{"formula": "OH-terminated α-cristobalite SiO2(101) with 4.9 single Si-OH groups per nm²", "case": "band of the O-H stretch of weakly hydrogen-bonded OH bonded to Si (the lower in wavenumber of 2 such; 4 modes per cell), 1.6 nm² cell", "xc": "DFT-PBEsol", "remark": "not checked against measurements", "infrared intensity (per cell, field normal to the surface) [km/mol]": 59}
{"formula": "hydroxylated m-HfO2(-111) with 2.3 terminal and 2.3 bridging OH groups per nm²", "case": "band of the Hf-F stretch of F bonded to Hf and Mo (one mode per cell) at the reacting site after the step O-MoF5* + H2O → O-MoF4(OH)* + HF (earlier: MoF6 binds at O-H and loses F as HF), 1.3 nm² cell", "xc": "DFT-PBEsol", "remark": "not checked against measurements; other bonds also changed, which the equation doesn't show; the product may have lower forms; less sure, as it couples to atoms that were held", "infrared intensity (per cell, field normal to the surface) [km/mol]": 3.6}